Crystal & System & Functional & Remark & ΔE$_{seg}$ averaged per solute atom, reference most stable site in bulk Ir (negative = bound) [eV] \\
\hline
S at the asymmetric Σ75 52.2° GB with planes (3 -4 0)/(2 -11 10) in face-centred cubic Ir & energetically lowest configuration sampled, 3.61 solute atoms per square nanometre & RPBE & not checked against measurements; the solute changed the boundary's structure & -2.67 \\